Simulation summary

HSE06+D3(BJ) predicts that Ge$_3$S$_4$Te$_2$ in C2/m has an E$_f$ of -0.2 eV/atom. LDA gives xenon in Fm-3m an average volume per atom of 50 Å³ per atom.